When the reaction [C4H7O]* + Ru(chd)(CO)3 → [C4H7O]Ru(chd)(CO)2* + CO (Ru(chd)(CO)3 = tricarbonyl(1,3-cyclohexadiene)ruthenium) at a full inhibitor layer of butanal (bound by butanal → C4H7O* + ½ H2; 3.8 per nm²) on Ru (0001), bare (slab cell with a surface area of 1.57 nm²) is calculated with optB88-vdW//r²SCAN+rVV10 (remark: not checked against measurements; an unconfirmed saddle), the ETS relative to the separated reactants is 1.66 eV and the energy barrier with respect to the adsorbed state is 2.53 eV.

When the gas-phase reaction CuEt → Cu + Et is calculated with a collision-limit estimate on ωB97M-V//PBE0-D3(BJ) (remark: not checked against measurements), the upper limit of log10 k∞ (k∞ in s⁻¹) at 200 °C is -7.1, the upper limit of log10 k∞ (k∞ in s⁻¹) at 300 °C is -2.9 and the upper limit of log10 k∞ (k∞ in s⁻¹) at 400 °C is 0.0.

We ran LC-ωPBE-D3(BJ)/SMD//B3LYP-D4 on the Si-O bond-breaking reaction between H2O and Si(OH)F2-OH in liquid water (associative route in pure H₂O, 3 explicit waters in addition to the reactants) (remark: this method missed its lab check) and found that its complexation free energy at 25 °C (reactant complex minus separated reactants) is 6.4 kJ/mol, its ΔG of TS1 for Si-O bond formation at 25 °C with respect to the separate reactants is 30.3 kJ/mol, its ΔG(INT) vs. separated reactants (adduct, 25 °C) is 15.7 kJ/mol, its free energy of the second transition state (Si–O bond breaking and 2 hydrogen transfers) with respect to the isolated reactants at 25 °C is 65.6 kJ/mol and its relative free energy of the product complex (PC) at 25 °C, with the sum of the isolated reactants set to zero is 6.9 kJ/mol.

We ran r2SCAN on Si-site Ca in 4H-SiC (Wyckoff 2a site, 4-fold coordinated by C, mean neighbour distance 1.88 Å) and found that its QTAIM charge of the Ca atom with the defect in the +1 charge state is 1.38 e, its QTAIM charge of the Ca atom with the defect in the 0 charge state is 1.35 e, its QTAIM charge of the Ca atom with the defect in the -1 charge state is 1.34 e and its QTAIM charge of the Ca atom with the defect in the -2 charge state is 1.34 e.

When free-standing TiO2 in the rutile structure (P42/mnm, (110) slab, thickness = 4 cation layers) (2×1 in-plane cell, uptake of 4 H2O per face per 38 Å²) is calculated with r²SCAN+rVV10 (remark: the same calculation in HSE06 missed its lab check; some molecules are loosely bound and turn easily; sensitive to the arrangement of H; the k-mesh can miss a band edge), the IP (bulk VBM, average of both sides) is 6.45 eV.

We ran LAK on r²SCAN geometries on an O atom (bonded to 4 In; 3.49 Å from the defect) at an O vacancy (charge 0; the missing O was bonded to 4 In; nearest metals In at 1.8 Å, In at 2.2 Å, In at 2.3 Å, In at 2.4 Å and Ga at 3.6 Å) in In-Ga-O in the amorphous phase (In:Ga at. ratio 3:1) (remark: such values missed their lab check; a learned potential made the glass; the sign means little, as η is near 1) and found that its oxygen-17 quadrupolar coupling C_Q is 2.38 MHz.

We ran binary-encounter-Bethe (BEB) theory on Hartree-Fock orbitals with an ωB97M-V threshold on gaseous InMe2(nBu) (name: butyldimethylindium) (remark: not checked against measurements) and found that its maximum total electron-impact ionization cross section is 21.0 Å² and its electron kinetic energy at the ionisation cross-section peak (E_peak) is 74 eV.

We ran LAK on r²SCAN geometries on an In atom (with a share of the trapped electrons; neighbours O at 2.03, 2.15, 2.16 and 2.29 Å; nearest metal In at 3.01 Å; 1.93 Å from the defect) at an O vacancy (charge 0; the missing O was bonded to 4 In; nearest metals In at 1.9 Å, In at 2.1 Å, In at 2.3 Å, In at 2.3 Å and In at 3.4 Å) in amorphous indium gallium zinc oxide with an atomic ratio of In:Ga:Zn = 10:1:1 (remark: such values missed their lab check, which had only other elements; a learned potential made the glass) and found that its ¹¹⁵In quadrupolar coupling constant C_Q is -173 MHz and its asymmetry parameter η of the electric field gradient tensor is 0.54.

When the dissociation of an isolated NbO(OH) molecule into Nb(OH) and O⁻ upon capture of a free electron is calculated with B2GP-PLYP-D3(BJ)//ωB97X-D3(BJ) (remark: not checked against measurements), the reaction threshold energy from thermochemistry at 0 K is 6.33 eV.

We ran HSE06 (partly with r²SCAN force constants) + T-matrix and Boltzmann transport on Ir on Si's site in diamond cubic Si (Fd-3m) (charge +1, no free-carrier scattering) (remark: the same calculation in r2SCAN missed its lab check on dopants that give free carriers; from a small supercell, whose images affect the defect strongly) and found that its defect concentration at which κ_latt(300 K) is 10% below its defect-free value is 1.5e+18 cm⁻³ and its defect concentration at which κ_latt(300 K) is 50% below its defect-free value is 4.1e+19 cm⁻³.

We ran scalar-relativistic MP2 on a pair of neutral C and Sr atoms in vacuum (lowest electronic state found, head-on collision, vs. center-of-mass energy) (remark: not checked against measurements) and found that its minimum internuclear distance at a collision energy of 1 eV is 1.708 Å, its minimum internuclear distance at a collision energy of 3 eV is 1.522 Å, its minimum internuclear distance at a collision energy of 10 eV is 1.288 Å, its minimum internuclear distance at a collision energy of 30 eV is 1.064 Å, its minimum internuclear distance at a collision energy of 100 eV is 0.825 Å and its minimum internuclear distance at a collision energy of 300 eV is 0.602 Å.

When the reaction Mo(PF)F* → MoF* + PF* on Mo(110) is calculated with harmonic transition-state theory on RPBE//rev-vdW-DF2, the log10(kf/s⁻¹) at 200 °C is 5.6, the log10(kf/s⁻¹) at 300 °C is 6.9, the log10(kf/s⁻¹) at 400 °C is 7.8 and the common logarithm of the rate constant of the back reaction in s⁻¹ per site, at 300 °C and unit coverages is 5.8.